DFT results

Zn diffusion along the symmetric tilt grain boundary of hcp Ru with boundary plane (101̄2) and tilt axis [12̄10] by RPBE (remark: the same calculation in r2SCAN missed its lab check) => substitutional Zn energy relative to the most stable Zn site there 0.00 eV, energy of substitutional Zn paired with an Ru-site vacancy, relative to the lowest-energy Zn state there 1.27 eV, energy of the Zn interstitial/interstitialcy relative to the lowest-energy Zn configuration there 3.50 eV